Crystal  Space group  Method  Volume per atom [Å3/atom]
Sr₃AlO  Pm3̄m  HSE06  28
Ti₃NSe  Cmcm  PBEsol  13
Y₃ScPt₄Ag₄  Cm  PET-MAD-S 1.6 (machine-learned potential)  20
Sr₅N₂Se₂  C2/m  LDA  25